{"formula": "trigonal Zn3Hg3Se5Te", "sg": "P3m1", "xc": "SevenNet-0 (machine-learned potential)", "c44 [GPa]": 11.28, "Voigt-Reuss-Hill Poisson ratio ν_VRH": 0.365, "polycrystalline longitudinal sound velocity [km/s]": 3.114, "polycrystalline transverse sound velocity [km/s]": 1.436, "ΘD (elastic) [K]": 158.3}
{"formula": "Eu3Mg4Y", "sg": "P4/mmm", "xc": "SevenNet-l3i5 (machine-learned potential)", "c44 [GPa]": 18.15, "Voigt-Reuss-Hill Poisson ratio ν_VRH": 0.346}